Simulation summary

Within optB88-vdW//rev-vdW-DF2, CH3CH2CHC adsorbed on Al/Cu-terminated θ-CuAl2(101) (remark: the same calculation in rev-vdW-DF2 missed its lab check) is found to have a formation energy referenced to gas-phase CH4 and H2 of 3.65 eV. The reaction O-Fe(C5H5)* + HCOOH → O-Fe(O2CH)* + CpH (co-reactant's ligand exchange; following O-H* + FeCp2 → O-Fe(C5H5)* + CpH; the grafted Fe is bonded to one O and one OH of the surface) on alpha-cristobalite SiO2 (101) surface, single silanol coverage 4.9 /nm² (A = 1.63 nm² per surface cell) was studied in ωB97M-V//r2SCAN+rVV10 (remark: r2SCAN+rVV10 missed its lab check on barriers), where its Ea from the adsorbed state equals 0.71 eV, its transition-state energy relative to the separated reactants equals -0.19 eV, its barrier for the back reaction of the adsorbed products equals 0.53 eV and its max(Ej − Ei) over all states i and later states j of the reaction path, including the desorbed state equals 0.71 eV. Ga-site Tc in cubic gallium phosphide (charge -1, spin 1/2, about C3v symmetry, nucleus: Ga with 4 P at 2.34 to 2.36 Å, 3.79 Å from the atom with the most spin, mean of 3 alike) was studied in PBEsol on HSE06 geometries, where its spin density integrated over the atom's Voronoi cell equals 0.008 electrons. Within optB86b-vdW on r2SCAN geometries, the vanadium interstitial in tungsten disilicide (WSi2) [I4/mmm] (remark: not checked against measurements; may not be converged with the cell's size) is found to have a dissolution energy of V, referenced to bulk V of 6.18 eV. the decomposition of SiHCl3* to SiCl3* + H* over silicon-terminated tetragonal MoSi2(112) with preadsorbed fluorine (16.9 atoms/nm²) (in-plane cell area 1.24 nm²) was studied in rev-vdW-DF2 (remark: this method missed its lab check on clean surfaces' barriers; the layer has a lower arrangement that the search missed; the surface itself rearranges; the layer rearranges into a higher form than its reference, and a lower one may exist; may include a further rebuilding of the surface; further bonds break past the saddle), where its apparent activation energy relative to the gas-phase reactant equals 3.05 eV and its ΔETS relative to the clean surface (gas-phase reference for both) equals 2.95 eV. Within optB86b-vdW on r2SCAN geometries, the palladium interstitial (Pd_i) in tungsten (W) [Pm-3n] (remark: not checked against measurements) is found to have a dissolution energy of Pd, referenced to bulk Pd of 7.14 eV. Within r2SCAN meta-GGA, an O atom (bonded to 3 In; 2.85 Å from the defect) at interstitial H (charge -1; as H on metal; nearest metals In at 1.9 Å, In at 2.0 Å, Zn at 2.7 Å, In at 2.9 Å and In at 3.5 Å) in In-Zn-O in the amorphous phase (In:Zn at. ratio 5:1) (remark: such values missed their lab check; a learned potential made the glass; usually not the lowest form at this charge; includes a lasting rearrangement of the glass) is found to have a C_Q (e²qQ/h) of ¹⁷O of 4.51 MHz and an asymmetry ηQ of the quadrupole coupling tensor of 0.31. the decomposition of AlH(CH3)2* to AlH(CH3)* + CH3* on F-covered Al/Ir-terminated IrAl(110) at 9.8 F/nm² (in-plane cell area 1.02 nm²) was studied in harmonic transition-state theory on RPBE//rev-vdW-DF2 (remark: the surface itself rearranges; the layer rearranges into a higher form than its reference, and a lower one may exist; an adsorbed state may be short-lived; it may split as it lands; the layer has a lower arrangement that the search missed; the saddle has no imaginary mode on a rigid slab; the search may have missed a lower arrangement of the layer; may include a further rebuilding of the surface), where its base-10 logarithm of the forward reaction rate constant in s⁻¹ at 200 °C equals 9.1, its base-10 logarithm of the forward reaction rate constant in s⁻¹ at 300 °C equals 9.7 and its base-10 logarithm of the forward reaction rate constant in s⁻¹ at 400 °C equals 10.1. Within GGA-PBEsol, polar orthorhombic (Pca21) ZrO2 with Mg on 6.25% of the cation sites and Ta on 12.5% of the cation sites (cell and ions relaxed to zero stress, single Zr26Ta4Mg2O64 SQS cell) (remark: not checked against measurements) is found to have a mean electronic dielectric constant of 5.50. cyclo[C(O)CCH2CH2CHCCH2CH2]* + O* → cyclo[C(O)CCHCH2CHCCH2CH2]* + OH* on Pt(111) was studied in harmonic transition-state theory on r2SCAN+rVV10//rev-vdW-DF2 (remark: the same calculation in rev-vdW-DF2 missed its lab check on barriers), where its lg(kf/s⁻¹) at 200 °C, site-normalised, unit coverages equals 2.0, its lg(kf/s⁻¹) at 300 °C, site-normalised, unit coverages equals 4.0, its lg(kf/s⁻¹) at 400 °C, site-normalised, unit coverages equals 5.3 and its base-10 logarithm of the per-site reverse rate constant in s⁻¹ at 300 °C and unit coverages equals -0.4. A C atom (bonded to 3 H and C; C-C 1.53 Å; one of 3 alike) of intact adsorbed Hf(NEtMe)4 on 0.5 ML O(3-fold hollow)/Mo(110)-(2×1) (θ = 0.55 nm⁻²) was studied in r2SCAN on r2SCAN+rVV10 geometries (remark: at best metastable, as a reacted form is lower), where its C Bader charge (ground state) equals 0.01 e, its Bader charge on C in the core-hole state, including the charge of the hole equals -1.10 e, its adsorbate's uptake of Bader electrons in response to core ionisation (overstates the charge transfer) equals 0.41 and its difference between the highest and lowest initial-state C 1s shifts of like atoms equals 0.18 eV. In migration by the vacancy mechanism in VN [P-6m2] (starting from In on N's site and a vacancy of N, whose lowest pair has In moved to V's site) was studied in optB86b-vdW on r2SCAN geometries (remark: not checked against measurements; a structure wasn't relaxed in its final electronic state; the host rearranges differently round the pair and the lone vacancy), where its solute–vacancy binding energy (positive = attractive) equals 1.22 eV. Within r2SCAN+rVV10 on rev-vdW-DF2 geometries, an ordered monolayer of the thiol C11H25NS (R-SH → RS* + H*, R = 11-aminoundecyl, H* on a surface anion) on (001) face of bare monoclinic HfO2 (areal density 3.79 nm⁻², 1-molecule supercell) (remark: not checked against measurements; the surface may rebuild to a lower form) is found to have an energy of reaction per attached molecule starting from the unfunctionalised substrate and the gas (negative if downhill) of -2.79 eV. Within DD-r2SCAN, the yttrium-hydrogen pair (Y_Zr–H_i) in monoclinic zirconia (energetically preferred configuration in each charge state) (remark: the pair may not be bound; not checked against measurements) is found to have a relaxation volume ΔV_rel of the -2 charge state, Fermi energy at the valence band edge of 15.7 Å^3, a charge-state -2 relaxation volume, Fermi level pinned to the conduction band edge of 15.1 Å^3, a sensitivity of the defect formation energy to biaxial tensile strain in the (001) plane, charge state -2, electron chemical potential at the VBM of -181 meV/% and a strain derivative of the defect formation energy under uniaxial tension along [100], charge state -2, Fermi level at the VBM of -184 meV/%. The molybdenum interstitial (Mo_i) in gallium arsenide (GaAs) (total magnetic moment 1 μB for q = +1 and 0 μB for q = 0) was studied in HISS (remark: from an extrapolated curve; such barriers missed their lab check, and real ones can be far lower), where its classical barrier for hole capture at charge state 0 (configuration-coordinate diagram) equals 1.51 eV. Within r2SCAN+rVV10 on r2SCAN geometries, cleavage through a sheet of As on Ru sites in the (0001) plane of Ru [P63/mmc] (3.95 As per nm² or 1 per 4 primitive cells of the plane, neutral cell, cut between atomic planes 2.13 Å apart) (remark: not checked against measurements; r2SCAN probably overstates the clean faces' magnetism) is found to have a change in the work of rigid separation from the pure host value, per arsenic atom of -2.16 eV, an ideal cleavage strength (rigid separation, estimated at the opening where the r2SCAN stress peaks) of 34.1 GPa and an estimated change in peak cohesive stress (σ_max − σ_max,pure)/σ_max,pure at the r2SCAN peak-traction opening of -18.7 %. the reaction SiH3CH3* → CH3* + SiH3* on Ni-terminated δ-Ni2Si(100) (axes b < a < c) precovered with 2.9 PF3 per nm² (in-plane cell area 1.05 nm²) was studied in harmonic transition-state theory on RPBE//rev-vdW-DF2 (remark: the layer rearranges into a higher form than its reference, and a lower one may exist; the barrier may be too high, as the path starts above the reactants' lowest state), where its base-10 logarithm of the per-site reverse rate constant in s⁻¹ at 300 °C and unit coverages equals 2.1. The hafnium-vacancy pair (Hf_Al–V_Al) in theta-alumina (charge +1, spin 3/2, on the Al site with 4 O at a mean 1.77 Å and the Al site with 4 O at a mean 1.77 Å, about Cs symmetry, nucleus: O with 2 Al at 1.80 to 1.89 Å, with the most spin, mean of 2 alike) was studied in PBEsol on HSE06 geometries (remark: the ground state is unsure), where its isotropic hyperfine parameter a for ¹⁷O equals -10.2 MHz, its ¹⁷O dipolar hyperfine coupling T (A∥ = a_iso + 2T) equals -33.8 MHz, its quadrupolar coupling constant χ of oxygen-17 equals -10.7 MHz and its spin density integrated over the atom's Voronoi cell equals 0.670 electrons. Within optB86b-vdW on r2SCAN geometries, vacancy-mediated migration of gallium in nickel disilicide (NiSi2) [Fm-3m] (substitutional on the Si site, paired with V_Si) (remark: not checked against measurements; an upper bound; activation energies built on it missed their lab check) is found to have a migration energy for three-dimensional diffusion of 1.16 eV and an E_saddle,max (solute hops) − E_min (solute–vacancy pair) of 0.61 eV. An O atom (bonded to 1 In and 3 Ga; 3.59 Å from the defect) at an O vacancy (charge +2; the missing O was bonded to 2 In and 2 Ga; nearest metals Ga at 1.7 Å, Ga at 2.2 Å, In at 2.5 Å, In at 2.9 Å and Ga at 3.1 Å) in In-Ga-O in the amorphous phase (In:Ga at. ratio 1:5) was studied in LAK on r2SCAN geometries (remark: such values missed their lab check; a learned potential made the glass; includes a lasting rearrangement of the glass), where its C_Q (e²qQ/h) of ¹⁷O equals 3.98 MHz. gas-phase loss of an Cl atom from ScCl3(thf), giving ScCl2(thf) (thf: tetrahydrofuran) was studied in B2GP-PLYP-D3(BJ)//ωB97X-D3(BJ) (remark: not checked against measurements), where its BDE at 0 K equals 5.37 eV. Within RPBE//rev-vdW-DF2, a SiH3SiH2SiH2 adsorbate on Si-terminated TaSi2(10-12) bearing 9.2 Cl atoms nm⁻² (in-plane cell area 1.53 nm²) (remark: the same calculation in rev-vdW-DF2 missed its lab check on clean surfaces; the surface itself rearranges; the layer rearranges into a higher form than its reference, and a lower one may exist; an adsorbed state may be short-lived; the layer has a lower arrangement that the search missed; may include a further rebuilding of the surface; the layer is metastable) is found to have an adsorption energy relative to that on the clean surface (positive = destabilized) of 2.70 eV. the reaction Ni(Me-amd)2* → Ni(CH3NC(CH3)NCH2)(Me-amd)* + H* on Al/Ni-terminated NiAl(110) precovered with 7.3 CH3 per nm² (1.64 nm² cell, Me-amd: N,N'-dimethylacetamidinate) was studied in rev-vdW-DF2 (remark: this method missed its lab check on clean surfaces' barriers; the surface itself rearranges; a bond is so stretched that an adsorbate may be little more than its pieces; the layer rearranges into a higher form than its reference, and a lower one may exist; the barrier may be far too high, as the path may not begin at the reactant's lowest pose), where its activation energy from the adsorbed reactant equals 1.54 eV. A Hf atom (bonded to 6 O at 1.95 to 2.69 Å; 2.5 Å from the defect's centre; 2.5 Å into the amorphous HfO2 from the interface) at an O vacancy (charge +2; 1.1 Å into the amorphous HfO2 from the interface) in a stack of amorphous HfO2 on monolayer MoS2 was studied in r2SCAN ΔSCF on HSE06+D3(BJ) geometries (remark: atoms' shifts narrowly missed their lab check; one small model of the interface; the defect has rebonded away from its first site; the frozen core made Hf's shifts 21% too large in test molecules), where its Hf 4f binding energy shift relative to the average inside the defect-free amorphous HfO2 equals 0.01 eV.